First-principles data

formula; space group; theory; result
ZnVO(PO4); C2/c; r2SCAN+U; volume 11.5 Å^3/atom
YRh4B4; P42/nmc; DFT-r2SCAN; B_0 243 GPa
Bi11CrF36; C2; r2SCAN0; E_f -2.62 eV/atom
Mg4Mo2O9; C2/c; DFT-HSE06; calculated band gap 1.78 eV